{"formula": "Si(100)-(2×1) with mixed OH/H termination, one OH and one H on every dimer, all OH on a common side of the row", "case": "etch step (*Si)2(*SiH)Si(OH) + HF(g) + H2O(g) → (*Si)2(*SiH)SiF + H2O(g) + H2O(g) (HF replacing OH, with H2O as the proton's relay), 1.18 nm² supercell", "xc": "HSE06-D3(BJ)//r²SCAN+rVV10", "remark": "r2SCAN+rVV10 missed its lab check on barriers; a higher saddle may lie on the way", "barrier height measured from the adsorbed state [eV]": 0.84, "transition-state energy relative to the separated reactants [eV]": -0.57, "reverse barrier from the adsorbed products [eV]": 0.46, "max_(i<j) (Ej − Ei) along the reaction path, including desorption [eV]": 1.11}
{"formula": "Ge(100)-(2×1):H with one H per dimer atom", "case": "etch step (*Ge)GeF3 + HF(g) + HF(g) → *GeH + GeF4(g) + HF(g) (HF breaking the last Ge-Ge back bond, with a second HF as the proton's relay; once the site has reacted with 2 HF), cell area 1.28 nm²", "xc": "RPBE//r²SCAN+rVV10", "remark": "r2SCAN+rVV10 missed its lab check on barriers; a barrierless path may exist; other bonds change too; the products lie above the transition state; the saddle covers only part of the step", "barrier height ΔE‡ above the adsorbed pre-reaction complex [eV]": 1.88, "transition-state energy relative to the separated reactants [eV]": 1.67}
{"formula": "chlorine-passivated silicon (001) surface with 2×1 periodicity", "case": "reaction GeCl2(g) + Cl* → GeCl3* (insertion in a surface bond) at a surface Ge atom next to Ge, 2.36 nm² supercell", "xc": "HSE06-D3(BJ)//r²SCAN+rVV10", "remark": "not checked against measurements", "ΔE‡ (from the adsorbed state) [eV]": 0.67, "transition-state energy relative to the separated reactants [eV]": 0.19, "reverse barrier [eV]": 1.01, "overall kinetic barrier (largest cumulative energy climb between any state and a later one) [eV]": 0.67}
{"formula": "aminated (001) facet of monoclinic HfO2 with bridge sites occupied by NH2 at 3.8 groups/nm² and OH at 3.8 groups/nm²", "case": "reaction SiMe3(NMe2) → SiMe3* + NMe2* (SiMe3(NMe2) = (dimethylamino)trimethylsilane), surface cell area 1.06 nm²", "xc": "optB88-vdW//r²SCAN+rVV10", "remark": "r2SCAN+rVV10 missed its lab check on barriers; the slab has a lower form", "barrier height measured from the adsorbed state [eV]": 1.10, "transition-state energy relative to the separated reactants [eV]": 0.28}
{"formula": "SiO2(101) surface (α-cristobalite) bearing 4.9 OH/nm² as single silanols", "case": "reaction O-MoCl4* + H2O → O-MoCl3(OH)* + HCl (co-reactant's ligand exchange; following O-H* + MoCl5 → O-MoCl4* + HCl; the grafted Mo is bonded to one O of the surface), 1.63 nm² supercell", "xc": "HSE06-D3(BJ)//r²SCAN+rVV10 with a ωB97M-V cluster correction", "remark": "r2SCAN+rVV10 missed its lab check on barriers; a lower path may exist", "ΔE‡ (from the adsorbed state) [eV]": 1.07, "transition-state energy relative to the separated reactants [eV]": 0.07, "reverse barrier from the adsorbed products [eV]": 0.35, "ΔE‡_overall, largest rise from any state to a subsequent one, desorption step included [eV]": 1.14}
{"formula": "bare W(110)", "case": "reaction Si(nPr)Cl3 → SiC3H7Cl* + Cl* + Cl* (in which further bonds part too; Si(nPr)Cl3 = trichloro(propyl)silane), 1.13 nm² cell", "xc": "rev-vdW-DF2//r²SCAN+rVV10", "remark": "r2SCAN+rVV10 missed its lab check on barriers; a lower path may exist", "barrier height measured from the adsorbed state [eV]": 0.35, "transition-state energy relative to the separated reactants [eV]": -0.47}
{"formula": "amorphous Si2N2O", "case": "reaction Si-O + NH3 → Si-NH2 + H-O of one molecule with one Si-O bond, at one 1.61 Å bond picked as typical, with the attacked Si bonded to 3 O and 1 N, and the leaving O to 2 Si at an angle of 122° to the bond", "xc": "r²SCAN+rVV10", "remark": "barely checked against measurements; a learned potential made the glass; other bonds change too; probably about 0.2 eV too low, to judge by coupled cluster on molecules; includes the molecule's move from another atom, where it may react more easily; the attacked bond doesn't fully break", "E_act with respect to the molecule's most favorable state next to the bond [eV]": 2.79}
{"formula": "clean Pt(111)", "case": "reaction HfCp2Me2 → Hf(C5H5)Me2* + C5H5* (HfCp2Me2 = bis(cyclopentadienyl)dimethylhafnium), surface cell area 1.07 nm²", "xc": "RPBE//r²SCAN+rVV10", "remark": "r2SCAN+rVV10 missed its lab check on barriers; a higher saddle may lie on the way; a lower, reacted state exists; its electronic state is in doubt", "barrier height measured from the adsorbed state [eV]": 0.33}
{"formula": "In0.25Ga0.75N(0001):H", "case": "reaction Mg(C5H5)2(g) + H* → MgC5H5* + C5H6(g) (exchange with a surface group; the molecule's C atom bonds to the surface group's H atom, and the rest of the molecule stays on the surface) at a surface Ga atom, 75% H coverage of the top-layer atoms, lateral cell area 1.11 nm²", "xc": "r²SCAN+rVV10", "remark": "not checked against measurements; one random arrangement of the alloy", "transition-state energy relative to an intermediate [eV]": 1.22, "transition-state energy relative to the separated reactants [eV]": 0.09, "reverse barrier from an intermediate [eV]": 0.46, "ΔE‡_overall, largest rise from any state to a subsequent one, desorption step included [eV]": 1.81}
{"formula": "clean Cu(111)", "case": "reaction Ru(EtCp)(NC4H4) → Ru(EtCp)* + NC4H4* (Ru(EtCp)(NC4H4) = (ethylcyclopentadienyl)(pyrrolyl)ruthenium), surface cell area 0.88 nm²", "xc": "rev-vdW-DF2//r²SCAN+rVV10", "remark": "r2SCAN+rVV10 missed its lab check on barriers; a lower, reacted state exists; crowded by its periodic images", "barrier height measured from the adsorbed state [eV]": 1.35}
{"formula": "NH2/NH-terminated amorphous Si3N4 (4.3 NH2/nm², 4.3 NH/nm²)", "case": "reaction [C5H7O2]* + Hf(OiPr)4 → OiPr* + [C5H7O2]Hf(OiPr)3 (Hf(OiPr)4 = tetraisopropoxohafnium) at a full inhibitor layer of acetylacetone (enol) (bound by Hacac + NH2* → C5H7O2* + NH3; 3.4 per nm²), less one molecule per cell,, surface cell area 1.16 nm²", "xc": "optB88-vdW//r²SCAN+rVV10", "remark": "not checked against measurements; crowded by its periodic images; its edge-sharing tetrahedra may be unusually reactive; one patch of a glass that a learned potential made; the slab has a lower form", "barrier height measured from the adsorbed state [eV]": 2.85}
{"formula": "bare Ru(0001)", "case": "reaction Ru(PhEt)(Et-chd) → Ru(PhEt)* + Et-chd* (Ru(PhEt)(Et-chd) = (1-ethyl-1,4-cyclohexadiene)(ethylbenzene)ruthenium), 1.01 nm² cell", "xc": "rev-vdW-DF2//r²SCAN+rVV10", "remark": "r2SCAN+rVV10 missed its lab check on barriers; a higher saddle may lie on the way; crowded by its periodic images; the adsorbed molecule has a nearly broken bond", "barrier height measured from the adsorbed state [eV]": 1.16}